First-principles data

Task: estimate the PBEsol result for As_Al (q = 0) (site 1 of 5) in ordered AlP0.2As0.8 (R3m) (calculated in a cell of 40 atoms).
Answer: average outward displacement of the defect's nearest neighbors 0.124 angstrom and maximum displacement of a host atom from its unrelaxed position 0.142 angstrom

Q: What does PBE give for the CuAl2SiN4(11-20) surface (P-6m2) (thickness t = 7.9 Å)?
A: The work function φ is 5.15 eV.

Q: What does PBE give for InBi (Immm)?
A: The DOS within ~0.4 eV of E_F is 0.477 states/eV per atom.

Q: What does optB88-vdW give for the HfNF(100) surface (Pmn2_1) (thickness t = 6.6 Å)?
A: The valence band maximum below the vacuum level is 5.11 eV.

Q: What does PET-OMat-S+D3(BJ) (machine-learned potential) give for Cs4Sn3PbBr12 (Im-3m)?
A: The incompressibility is 21 GPa.

Q: What does LDA give for the CaB6(110) surface (Pm-3m) (thickness t = 5.8 Å) (remark: doubtful)?
A: The work function φ is 5.27 eV.
As measured, CaB6 (Pm-3m) has a work function of 2.86 eV (thermionic emission).

Q: What does r2SCAN give for Re3MoO12 (P4/mmm)?
A: The DOS within ~0.4 eV of E_F is 0.185 states/eV per atom.

Task: estimate the PBE result for the SiGeN2O(100) surface (P2_1) (thickness t = 14.5 Å).
Answer: electron affinity 3.97 eV

Task: estimate the PBEsol result for the (11-20) surface of MgSnSb2 (R3m) (9.3 Å film).
Answer: valence band maximum below the vacuum level 4.81 eV

Q: What does PBEsol give for Cs4Ag3AuO4 (Fmm2) (remark: doubtful)?
A: The harmonic mean of the directional hole effective masses is 2.712 m_0.

Task: estimate the LDA result for the Sc2AlAs3(001) surface (Immm) (thickness t = 17.2 Å).
Answer: computed electronic band gap 0.00 eV

Q: What does r2SCAN+rVV10 give for ordered Ta0.6Nb0.4C (C2/m)?
A: The DOS within ~0.4 eV of E_F is 0.316 states/eV per atom.

Task: estimate the PBEsol result for the (001) surface of CoNiB2 (P21/m) (10.7 Å film).
Answer: DOS within ~0.2 eV of E_F 0.501 states/eV per atom

Q: What does HSE06@PBE give for the SnO2(0001) surface (P3_221) (thickness t = 8.5 Å)?
A: The computed electronic band gap is 3.28 eV.
In experiments on bulk SnO2 (tetragonal, P42/mnm), the band gap is 3.54 eV (300 K).

Q: What does PBEsol give for a neutral Sr interstitial in Ba2SrHfTi2O9 (P3m1) (30-atom cell)?
A: The net μ_spin per cell is 0.000 Bohr magnetons and the highest spin magnetic moment among all atomic sites is 0.000 Bohr magnetons.

Task: estimate the r2SCAN+rVV10+SOC result for VMo3S8 (Pm).
Answer: DOS within ~0.4 eV of E_F 0.407 states/eV per atom

Task: estimate the PBE result for the δ′-NbN(10-10) surface (P6_3/mmc) (thickness t = 5.2 Å).
Answer: average nearest-neighbor distance 2.135 angstrom, separation of the film's two opposite outermost atomic planes 3.793 angstrom and min. internuclear distance 2.119 angstrom

Q: What does PW91 give for YHfC4 (Pmmm)?
A: The DOS within ~0.4 eV of E_F is 0.198 states/eV per atom.

Q: What does PBEsol give for the (010) surface of Si2CGe (Cm) (6.9 Å film)?
A: The electron affinity is 4.41 eV.

Task: estimate the MACE-MPA-0 (machine-learned potential) result for the (101) surface of tetragonal YBa2Cu3O6 (P4/mmm) (11.1 Å film).
Answer: surface energy γ 0.82 J/m²

Q: What does r2SCAN give for the rock salt MgO(110) surface (thickness t = 14.9 Å) (remark: doubtful: it includes the strain energy of another functional's geometry)?
A: The surface energy γ is 2.50 J/m².
In the lab, MgO (Fm-3m) shows a mean surface energy of 1 J/m² (298 K, in vacuum).

Q: What does r2SCAN give for a (110) film of MgTiAgTl (about 10 Å thick, with Ga for the outermost Tl)?
A: The spin polarization near E_F is 28.46 % and the highest spin magnetic moment among all atomic sites is 1.145 Bohr magnetons.

Q: What does r2SCAN give for the InGaAl2N4(100) surface (I-4) (thickness t = 6.8 Å)?
A: The electron affinity is 4.61 eV.

Task: estimate the PBEsol result for the PdNi(11-20) surface (R-3m) (thickness t = 5.4 Å).
Answer: magnetization M 0.57 μB per atom